Simulation summary

We ran GLLB-SC on monoclinic Hg₃I₂Te₂ (C2) and found that its calculated difference between the direct and fundamental band gaps (GLLB-SC) is 0.00 eV.

When RhAsS (Pca21) is calculated with GLLB-SC, the calculated difference between the direct and fundamental band gaps (GLLB-SC) is 0.45 eV.

When Cs5Hg6Sn5F29 (P2/m) is calculated with GLLB-SC, the calculated difference between the direct and fundamental band gaps (GLLB-SC) is 0.08 eV.